Simulation summary

Within r2SCAN meta-GGA, monoclinic IrRhLa₂O₆ (space group C2/m) is found to have a magnetic moment of 0.00 μB/atom.

Within r2SCAN meta-GGA, tetragonal Sr₂AgHg₂As₃O₁₂ (space group I4₁/acd) is found to have a magnetic moment of 0.00 μB/atom.

tetragonal Fe₁₆MnTi₇Si₈ (space group I4mm) was studied in r2SCAN meta-GGA (remark: the magnetic order is undecided), where its magnetic moment equals 0.09 μB/atom.

Within r2SCAN+rVV10, rhombohedral In₆Cu₃TlGeTeSe₁₂ (space group R3) is found to have a magnetic moment of 0.00 μB/atom.

Within r2SCAN+rVV10, InGa2Se4 (space group Cc) is found to have a magnetic moment of 0.00 μB/atom.

rhombohedral HgTaHfC (space group R3m) was studied in GGA-PBEsol, where its magnetic moment equals 0.00 μB/atom.

trigonal Nb₄Sr₅O₁₅ (space group P321) was studied in r2SCAN meta-GGA, where its magnetic moment equals 0.00 μB/atom.

Within r2SCAN meta-GGA, LaNb2O6 (space group Pnma) (remark: the magnetic order is undecided) is found to have a magnetic moment of 0.00 μB/atom.